formula & space group & case & functional & result \\
\hline
Mg3Zn5S7Se & No. 156 & - & HSE & calculated widest band gap in the vicinity of the Fermi level 2.917 eV; calculated E_gap (HOMO-LUMO) 2.917 eV \\
InAl3As4 (indium aluminum arsenide) & No. 156 & (11-20) surface plane, 8.2 Å slab & DFT-LDA & calculated min. direct gap 1.700 eV \\